Calculated properties

compound	space group	system	functional	thermopower at 900 K for a doping level of 1e+18 cm⁻³ [uV/K]	thermopower at 900 K for a doping level of 1e+19 cm⁻³ [uV/K]	thermopower at 900 K for a doping level of 1e+20 cm⁻³ [uV/K]	thermopower at 900 K for a doping level of 1e+21 cm⁻³ [uV/K]
α-LiAlO2	R-3m	holes	r²SCAN + SOC	856	658	460	266
monoclinic AgSbS<sub>2</sub>	C2/c, No. 15	electron transport	HSE06 + SOC	-650	-452	-256	-82